First-principles data

NH3 adsorbed on bare Re(0001), coverage 0.95 per nm², intact by r2SCAN+rVV10 => shortest adsorbate–surface N–Re distance 2.27 Å, largest change in d(N–H) from the free to the adsorbed molecule 0.003 Å